DFT results

ferroelectric orthorhombic HfO2, W_Hf defect, q = 0, S = 1, approximate C1 symmetry by PBEsol on HSE06 geometries (remark: the electron may be partly the host's own) → sum of Hf atomic spin populations 0.12 electrons, sum of O atomic spin populations 0.48 electrons, sum of W atomic spin populations 1.41 electrons
wurtzite AlN (space group P63mc), B on Al's site next to C on N's site, charge +2, Cs symmetry by DFT-r2SCAN → mean separation of the defect's boron atom from 2 neighbouring nitrogen atoms 1.508 Å, C–B bond length at the defect 1.542 Å, total magnetic moment (spin contribution) 1 μB
Ir1 Si1 (space group No. 62), K_Si defect, chemical potentials bounded by the elemental phases or spontaneous vacancy formation, competing compounds not considered by optB86b-vdW on r2SCAN geometries (remark: not checked against measurements; may not be converged with the cell's size) → dissolution energy of K from bulk K (Ir-rich) 4.37 eV, dissolution energy of K from bulk K (Si-rich) 5.66 eV
W (space group No. 229), zirconium atoms randomly occupying tungsten lattice sites, defect-to-lattice-site ratio 3.0:100 by DFT-PBEsol → typical nearest-neighbour Zr–Zr separation 5.37 Å, typical distance d(Zr–W) to the closest W atom 2.76 Å, typical nearest-neighbour W–W separation 2.71 Å
an α-In2Se3-type monolayer of In2Se2Te (Se-In-Se-In-Te from the bottom), the polar form is the one with its fourfold metal below, in a form with sixfold metals and the middle anion off-centre, on the polar form's lattice by DFT (LDA) (remark: not checked against measurements; rough, as the gap is nearly or fully closed; the gap closes away from the polar form, so it's sensitive to the k-mesh) → total energy minus that of the polar structure 38.81 meV per 5-atom cell
TiN(111), with a full layer of NH in the places of the next N, F atom (bonded to Ti of the surface) of adsorbed atomic F, coverage 1.08 per nm² by PBEsol ΔSCF on r2SCAN+rVV10 geometries (remark: not checked against measurements; an idealized termination; a bond of the surface opens; the hole is probably overscreened in this small cell) → ΔBE(F 1s) vs. F bonded to H in HF(g) (adsorbate-free surface work function Φ added) -6.20 eV
SnSiSSe in SnS-type monolayer form, Si and S up, Sn and Se down, diagonal polar distortion, relaxed lattice parameters by DFT-PBEsol (remark: not checked against measurements; the gap closes away from the polar form, so it's sensitive to the k-mesh) → energy referenced to the polar state 74.89 meV per 4-atom cell
Hf1 O4 Zr1 (space group No. 7), Ti_Hf–Al_Hf pair, polar orthorhombic phase, Hf and Zr in alternate (001) planes, charge -2, spin 1/2, about C1 symmetry, nucleus: O with 1 Ti at 1.98 Å and 2 Zr at 2.04 to 2.16 Å, 1.98 Å from the atom with the most spin by DFT-HSE06 → PAW-sphere p spin population of the atom -0.009 electrons